First-principles data

SiSeS in #14, temperature: 300 / Boltzmann equation in PET-MAD, on a structure that the potential relaxed and DFT didn't / mean lattice thermal conductivity at 300 K by the Boltzmann equation in a learned potential: 2.99 W/(m K) / lattice thermal conductivity in its best direction at 300 K by the Boltzmann equation in a learned potential: 5.51 W/(m K) / lattice thermal conductivity in its worst direction at 300 K by the Boltzmann equation in a learned potential: 0.59 W/(m K) / ratio of the best direction's lattice thermal conductivity to the worst's at 300 K by the Boltzmann equation in a learned potential: 9.35 / mean lattice thermal conductivity with one isotope of each element at 300 K by the Boltzmann equation in a learned potential: 3.08 W/(m K) / mean width of the phonons, as a share of their frequency, at 300 K by the Boltzmann equation in a learned potential: 0.99 %
Al$_{4}$GeO$_{8}$ in #12, temperature: 300 / Boltzmann equation in PET-MAD, on a structure that the potential relaxed and DFT didn't / mean lattice thermal conductivity at 300 K by the Boltzmann equation in a learned potential: 26.42 W/(m K) / lattice thermal conductivity in its best direction at 300 K by the Boltzmann equation in a learned potential: 41.11 W/(m K) / lattice thermal conductivity in its worst direction at 300 K by the Boltzmann equation in a learned potential: 15.60 W/(m K) / ratio of the best direction's lattice thermal conductivity to the worst's at 300 K by the Boltzmann equation in a learned potential: 2.64 / mean lattice thermal conductivity with one isotope of each element at 300 K by the Boltzmann equation in a learned potential: 26.81 W/(m K) / mean width of the phonons, as a share of their frequency, at 300 K by the Boltzmann equation in a learned potential: 0.87 %
Dy2MnTcO6 in P21/c, temperature: 300 / Boltzmann equation in PET-OMat, on a structure that the potential relaxed and DFT didn't (remark: without scattering by spins) / mean lattice thermal conductivity at 300 K by the Boltzmann equation in a learned potential: 2.23 W/(m K) / lattice thermal conductivity in its best direction at 300 K by the Boltzmann equation in a learned potential: 2.43 W/(m K) / lattice thermal conductivity in its worst direction at 300 K by the Boltzmann equation in a learned potential: 1.99 W/(m K) / mean lattice thermal conductivity with one isotope of each element at 300 K by the Boltzmann equation in a learned potential: 2.23 W/(m K) / lattice thermal conductivity along a at 300 K by the Boltzmann equation in a learned potential: 2.26 W/(m K) / lattice thermal conductivity along b at 300 K by the Boltzmann equation in a learned potential: 2.43 W/(m K)
iron(II) titanate in #2, temperature: 300, grain: 50 / Boltzmann equation in PET-OMat, on a structure that the potential relaxed and DFT didn't (remark: without scattering by spins) / mean lattice thermal conductivity at 300 K by the Boltzmann equation in a learned potential: 5.61 W/(m K) / lattice thermal conductivity in its best direction at 300 K by the Boltzmann equation in a learned potential: 6.25 W/(m K) / lattice thermal conductivity in its worst direction at 300 K by the Boltzmann equation in a learned potential: 5.28 W/(m K) / ratio of the best direction's lattice thermal conductivity to the worst's at 300 K by the Boltzmann equation in a learned potential: 1.18 / mean lattice thermal conductivity with one isotope of each element at 300 K by the Boltzmann equation in a learned potential: 5.62 W/(m K) / lattice thermal conductivity along a at 300 K by the Boltzmann equation in a learned potential: 5.73 W/(m K); vs measured: FeTiO3 (ilmenite, R-3): thermal conductivity = 2.2 W/(m K) (293 K), thermal conductivity = 1.9 W/(m K) (298 K, average of literature measurements, mostly 20-35 C)